BeZnSTe (space group Cm, #8), -0.8% biaxial strain in the (001) plane
functional: PBEsol
remark: doubtful
reciprocal of the direction-averaged inverse hole effective mass: 0.308 m₀

PbSnI$_{4}$ (space group R$\bar{3}$m, #166), +1.5% biaxial strain in the (0001) plane, other dimensions held
functional: rev-vdW-DF2
remark: doubtful
reciprocal of the direction-averaged inverse hole effective mass: 1.119 m₀

Sc$_{2}$GaAlO$_{6}$ (space group P$\bar{6}$m2, #187), -0.8% uniaxial strain along [0001]
functional: PBE
reciprocal of the direction-averaged inverse hole effective mass: 1.122 m₀

ordered Mg$_{0.5}$Hg$_{0.5}$S (space group R3m, #160)
functional: revPBE+D3(BJ)
reciprocal of the direction-averaged inverse hole effective mass: 0.336 m₀

Cd$_{6}$S$_{3}$Se$_{2}$Te (space group Cm, #8), -1.5% uniaxial strain along [001], other dimensions held
functional: PBE+D4
reciprocal of the direction-averaged inverse hole effective mass: 0.261 m₀

ScAl3O6 (space group Cm), +1.2% biaxial strain in the (100) plane
functional: mBJ
reciprocal of the direction-averaged inverse hole effective mass: 5.186 m₀

Ga$_{3}$Al$_{3}$As$_{2}$Sb$_{4}$ (space group Cm, #8), -1.6% biaxial strain in the (100) plane
functional: PBEsol
remark: doubtful: the gap is so narrow that the bands may be inverted
reciprocal of the direction-averaged inverse hole effective mass: 0.153 m₀

ordered Mg$_{0.8}$Zn$_{0.2}$Se (space group I4/m, #87)
functional: r2SCAN
remark: doubtful
reciprocal of the direction-averaged inverse hole effective mass: 0.666 m₀

PbTi$_{2}$SnO$_{6}$ (space group P4/mmm, #123), at 6 GPa
functional: PBEsol
reciprocal of the direction-averaged inverse hole effective mass: 0.373 m₀

Hf3S5Se, sheet
functional: LDA
reciprocal of the direction-averaged inverse hole effective mass: 0.221 m₀

thortveitite-type yttrium disilicate, +1% uniaxial strain along [001]
functional: r2SCAN
remark: doubtful
reciprocal of the direction-averaged inverse hole effective mass: 2.614 m₀

ferroelectric lithium niobate (space group R3c, #161), -1.5% biaxial strain in the (11-20) plane
functional: GLLB-SC
remark: doubtful
reciprocal of the direction-averaged inverse hole effective mass: 2.291 m₀